DFT results

Task: estimate the LDA result for CoBiS (space group Pmn2₁, No. 31).
Answer: formation energy -0.30 eV/atom